Calculated properties

1. (0001) face of beta-Si3N4 bearing 6.0 NH2 and 6.0 NH species per square nanometre, Si atom (bonded to 2 Cl, and to N of the surface) of intact adsorbed SiCl2, at a coverage of 0.67/nm²: r2SCAN+rVV10 (remark: at best metastable, as a reacted form is lower) smallest bond length d(Si–Cl) 2.17 Å, largest bond length d(Si–Cl) 2.18 Å, Si–N bond length to the surface 1.93 Å, height above the topmost non-hydrogen atom of the adsorbate-free surface 1.7 Å
2. amorphous SiO2 with 4.1 OH per nm², Si atom (in Cl3Si; bonded to 3 Cl, and to O of the surface) of the adsorbed product of the step O-H* + Si(nPr)Cl3 → O-SiCl3* + C3H8, coverage 0.69 per nm²: r2SCAN+rVV10 (remark: one small patch, and a learned potential made the glass; the surface is metastable, as it has a lower form; the product may have lower forms) smallest bond length d(Si–Cl) 2.01 Å, largest bond length d(Si–Cl) 2.05 Å, Si–O bond length to the surface 1.60 Å, height above the topmost non-hydrogen atom of the adsorbate-free surface 0.4 Å
3. bare RuAl (110) substrate, Si atom (in Cl2Si; bonded to 2 Cl, and to Ru of the surface) of reacted SiCl4 (split into Cl2Si (on Ru) and 2 × Cl (on Al and Ru)), at a coverage of 1.00/nm²: r2SCAN+rVV10 (remark: other products may be lower) smallest bond length d(Si–Cl) 2.05 Å, largest bond length d(Si–Cl) 2.15 Å, Si–Ru bond length to the surface 2.18 Å, height above the topmost non-hydrogen atom of the adsorbate-free surface 2.1 Å
4. clean (0001) surface of cobalt, Si atom (in Cl2Si; bonded to 2 Cl, and to 2 Co of the surface) of reacted SiH2Cl2 (split into Cl2Si (on Co) and 2 × H (on Co)), at a coverage of 1.19/nm²: r2SCAN+rVV10 (remark: other products may be lower) smallest bond length d(Si–Cl) 2.06 Å, largest bond length d(Si–Cl) 2.13 Å, d_min(Si_ads–Co_surf) 2.20 Å, length of the longest bond from silicon to surface cobalt 2.21 Å, height above the topmost non-hydrogen atom of the adsorbate-free surface 1.9 Å